DFT results

According to DFT-LDA, BaH8PdPtSr (Cm, monoclinic) (remark: doubtful: it includes the strain energy of another functional's geometry) has an enthalpy of mixing ΔH_mix from the C2/m end members Ba2PdPtH8 and Sr2PdPtH8 of 1.825 meV/atom.